DFT results

transition-state theory on r2SCAN+rVV10 run on bare W-terminated WC(0001), reaction [C6H5N]H* + HfCl4 → [C6H5N]HfCl3* + HCl at a full inhibitor layer of aniline (bound by aniline → C6H6N* + ½ H2; 3.4 per nm²), at a gas pressure of 10 Pa, in a 0.88 nm² simulation cell (remark: not checked against measurements; from a constrained structure, not a true saddle; the layer has a lower form; the products lie above the transition state; with estimated vibrations) finished: log10 of the prefactor of the reaction from the adsorbed state in s⁻¹ at 250 °C = 13.1, log10 of the rate constant from the adsorbed state in s⁻¹ at 250 °C = 0.9
transition-state theory on r2SCAN+rVV10 run on bare TiN(100), reaction AlH3(NMe3) → AlH2(NMe3)* + H* (AlH3(NMe3) = trihydrido(trimethylamine)aluminium), 1.16 nm² cell, gas at 10 Pa (remark: this method missed its lab check on sticking probabilities; its electronic state is in doubt; with estimated vibrations) finished: log10 of the prefactor of the reaction from the adsorbed state in s⁻¹ at 250 °C = 13.9, log10 of the rate constant from the adsorbed state in s⁻¹ at 250 °C = 0.3
transition-state theory on r2SCAN+rVV10 run on clean Ru(0001) surface, reaction HfCp(NMe2)3 → Hf(C5H5)(NMe2)2* + NMe2* (HfCp(NMe2)3 = (cyclopentadienyl)tris(dimethylamido)hafnium) at a full inhibitor layer of benzenethiol (bound by PhSH → C6H5S* + ½ H2; 1.9 per nm²), at a gas pressure of 10 Pa, in a 1.57 nm² simulation cell (remark: not checked against measurements; the inhibitors move aside, over an unknown barrier; with estimated vibrations) finished: log10 of the prefactor of the reaction from the adsorbed state in s⁻¹ at 250 °C = 8.4, log10 of the rate constant from the adsorbed state in s⁻¹ at 250 °C = -10.9
transition-state theory on r2SCAN+rVV10 run on bare W(110), reaction [C4H9S]* + Hf(OiPr)4 → OiPr* + [C4H9S]Hf(OiPr)3 (Hf(OiPr)4 = tetraisopropoxohafnium) at a full inhibitor layer of butanethiol (bound by BuSH → C4H9S* + ½ H2; 6.1 per nm²), 1.48 nm² cell, gas at 10 Pa (remark: not checked against measurements; a surface atom is drawn up, over an unknown barrier; an inhibitor lifts off the surface, over an unknown barrier; from a constrained structure, not a true saddle; with estimated vibrations) finished: log10 of the prefactor of the reaction from the adsorbed state in s⁻¹ at 250 °C = 10.3, log10 of the rate constant from the adsorbed state in s⁻¹ at 250 °C = -82.6
transition-state theory on r2SCAN+rVV10 run on a-Al2O3 with an OH site density of 7.2 sites/nm², reaction MoCl5 → MoCl4* + Cl* at a full inhibitor layer of octylphosphonic acid (bound by OctPO3H2 → OctPO3H2*; 4.5 per nm²), less one molecule per cell,, at a gas pressure of 10 Pa, in a 1.11 nm² simulation cell (remark: not checked against measurements; an unconfirmed saddle; one patch of a glass that a learned potential made; the reference layer relaxed to a lower form; the slab has a lower form; with estimated vibrations) finished: log10 of the prefactor of the reaction from the adsorbed state in s⁻¹ at 400 °C = 10.3, log10 of the rate constant from the adsorbed state in s⁻¹ at 400 °C = -2.9
transition-state theory on r2SCAN+rVV10 run on a-SiO2 with an OH site density of 4.1 sites/nm², reaction O-[C6H15Si]* + HfCl4 → O-HfCl3* + [C6H15Si]Cl at a full inhibitor layer of (tert-butyl)(dimethylamino)dimethylsilane (bound by SiMe2(tBu)(NMe2) + H* → SiC6H15* + C2H7N; 2.1 per nm²), less one molecule per cell,, at a gas pressure of 10 Pa, in a 1.45 nm² simulation cell (remark: not checked against measurements; one patch of a glass that a learned potential made; the slab has a lower form; with estimated vibrations) finished: log10 of the prefactor of the reaction from the adsorbed state in s⁻¹ at 250 °C = 13.1, log10 of the rate constant from the adsorbed state in s⁻¹ at 250 °C = -9.1
transition-state theory on r2SCAN+rVV10 run on amorphous Si2N2O (1.7 NH2/nm², 3.4 OH/nm², 3.4 NH/nm²), reaction N-H* + Hf(MeCp)2Me(OMe) → N-Hf(MeCp)2Me* + MeOH (Hf(MeCp)2Me(OMe) = methoxo(methyl)bis(methylcyclopentadienyl)hafnium), at a gas pressure of 10 Pa, in a 1.18 nm² simulation cell (remark: this method missed its lab check on sticking probabilities; its edge-sharing tetrahedra may be unusually reactive; one patch of a glass that a learned potential made; the slab has a lower form; with estimated vibrations) finished: log10 of the prefactor of the reaction from the adsorbed state in s⁻¹ at 250 °C = 11.1, log10 of the rate constant from the adsorbed state in s⁻¹ at 250 °C = -0.6
transition-state theory on r2SCAN+rVV10 run on (110) face of molybdenum with a half monolayer of atomic oxygen adsorbed in threefold hollow positions (2×1 periodicity), reaction Ru(EtCp)2 → C14H17Ru* + H* (by C-H scission, on the surface's metal atoms; Ru(EtCp)2 = bis(ethylcyclopentadienyl)ruthenium) at a full inhibitor layer of butanethiol (bound by BuSH → C4H9S* + ½ H2; 5.0 per nm²), at a gas pressure of 10 Pa, in a 1.82 nm² simulation cell (remark: not checked against measurements; a structure isn't fully relaxed; from a constrained structure, not a true saddle; with estimated vibrations) finished: log10 of the prefactor of the reaction from the adsorbed state in s⁻¹ at 250 °C = 13.5, log10 of the rate constant from the adsorbed state in s⁻¹ at 250 °C = -24.5
transition-state theory on r2SCAN+rVV10 run on a-HfO2 with 6.7 F/nm², reaction F* + Hf(MeCp)2Me(OMe) → Me* + Hf(MeCp)2F(OMe) (Hf(MeCp)2Me(OMe) = methoxo(methyl)bis(methylcyclopentadienyl)hafnium), at a gas pressure of 10 Pa, in a 1.19 nm² simulation cell (remark: this method missed its lab check on sticking probabilities; a lower path may exist; one patch of a glass that a learned potential made; the slab has a lower form; with estimated vibrations) finished: log10 of the prefactor of the reaction from the adsorbed state in s⁻¹ at 250 °C = 14.2, log10 of the rate constant from the adsorbed state in s⁻¹ at 250 °C = -1.3
transition-state theory on r2SCAN+rVV10 run on bare Cu(111), reaction AlEt3 → AlEt2* + Et* (AlEt3 = triethylaluminium) at a full inhibitor layer of aniline (bound by aniline → C6H6N* + ½ H2; 5.4 per nm²), 1.48 nm² cell, gas at 10 Pa (remark: not checked against measurements; a structure isn't fully relaxed; a surface atom is drawn up, over an unknown barrier; an inhibitor lifts off the surface, over an unknown barrier; from a constrained structure, not a true saddle; includes a rearrangement of the surface; the inhibitors move aside, over an unknown barrier; with estimated vibrations) finished: log10 of the prefactor of the reaction from the adsorbed state in s⁻¹ at 250 °C = 11.7, log10 of the rate constant from the adsorbed state in s⁻¹ at 250 °C = -30.9
transition-state theory on r2SCAN+rVV10 run on a-TiO2 at 4.1 OH nm⁻² with surface-bound O-Mo(PhEt)(PhEt·H)* from the bis(ethylbenzene)molybdenum + O-H* step that moves H onto a PhEt ring, reaction Mo(PhEt)(PhEt·H)* + H2 → MoH(PhEt)(PhEt·H)* + H* (with that H on an atom that held the fragment), at a gas pressure of 10 Pa, in a 1.46 nm² simulation cell (remark: not checked against measurements; a lower path may exist; one patch of a glass that a learned potential made; the precursor's own reaction is doubtful; with estimated vibrations) finished: log10 of the prefactor of the reaction from the adsorbed state in s⁻¹ at 250 °C = 10.7, log10 of the rate constant from the adsorbed state in s⁻¹ at 250 °C = -1.5
transition-state theory on r2SCAN+rVV10 run on Si(100)-(2×1), with one H on each dimer atom, carrying the product of Si-H* + Ru(C6H6)(chd) → Si-Ru(C6H6)(chd·H)*, reaction Ru(C6H6)(chd·H)* + H2 → RuH(C6H6)* + chd·H2, at a gas pressure of 10 Pa, in a 1.18 nm² simulation cell (remark: not checked against measurements; a higher saddle may lie on the way; a lower path may exist; the saddle covers only part of the step) finished: log10 of the prefactor of the reaction from the adsorbed state in s⁻¹ at 250 °C = 11.4, log10 of the rate constant from the adsorbed state in s⁻¹ at 250 °C = 2.2